{"formula": "a-Al₂O₃ with a surface OH coverage of 7.2 per nm²", "case": "reaction O-H* + MoCl5 → O-MoCl4* + HCl at a full inhibitor layer of (dimethylamino)dimethyl(3,3,3-trifluoropropyl)silane (bound by SiMe2(C2H4CF3)(NMe2) + H* → SiC5H10F3* + C2H7N; 1.8 per nm²), cell footprint 1.11 nm²", "xc": "r2SCAN+rVV10", "remark": "an unconfirmed saddle; one patch of a glass that a learned potential made; the slab has a lower form", "TS bond length of the reacting H–Cl pair [Å]": 1.52, "TS bond length of the reacting Mo–O pair [Å]": 1.93, "TS bond length of the reacting O–H pair [Å]": 1.25, "TS bond length of the reacting Mo–Cl pair [Å]": 2.68}
{"formula": "amorphous HfO2 with 6.7 OH per nm²", "case": "reaction O-H* + GaCl3 → O-GaCl2* + HCl at a full inhibitor layer of aniline (bound by aniline + OH* → C6H6N* + H2O; 4.2 per nm²), less one molecule per cell,, 1.19 nm² cell", "xc": "r2SCAN+rVV10", "remark": "one patch of a glass that a learned potential made", "TS bond length of the reacting H–Cl pair [Å]": 1.41, "shorter reacting Ga-O distance at the transition state [Å]": 1.90, "longer reacting Ga-O distance at the transition state [Å]": 1.93, "TS bond length of the reacting O–H pair [Å]": 1.42, "TS bond length of the reacting Ga–Cl pair [Å]": 2.75}